{"formula": "interstitial H in amorphous In-W-Zn oxide (In:W:Zn = 3:1:2)", "case": "mean over O sites bonded to 1 In + 3 Zn", "xc": "DFT-r2SCAN", "remark": "a learned potential made the glass; not checked against measurements", "energy referenced to the average over O sites, charge +1 [eV]": -0.16}
{"formula": "H_i defect in amorphous In-Hf oxide, cation ratio In:Hf = 5:1", "case": "average of O sites with first-shell composition In1Hf2", "xc": "DFT-r2SCAN", "remark": "a learned potential made the glass; not checked against measurements", "energy referenced to the average over O sites, charge +1 [eV]": 0.10}
{"formula": "interstitial H in amorphous In-Sn oxide (In:Sn = 9:1)", "case": "mean over O sites bonded to 3 In", "xc": "DFT-r2SCAN", "remark": "a learned potential made the glass; not checked against measurements", "energy referenced to the average over O sites, charge +1 [eV]": -0.31}